First-principles data

Calculations on a free-standing (100) film of 8 cation layers cut from rock salt (Fm-3m) AlN (2×2 cell, with 2 H2O taken up on each face per 32 Å² cell) with r2SCAN+rVV10 (remark: not checked against measurements; it may have no barrier to the lower form; only metastable) yield a surface excess stress parallel to the cell edge of length 5.70 Å (positive values indicate tension) of 0.11 N/m, a diagonal component of the surface stress tensor perpendicular to the 5.70 Å lattice vector (tension taken as positive) of -3.25 N/m and an absolute shear surface stress along the 5.70 Å lattice vector of 0.01 N/m.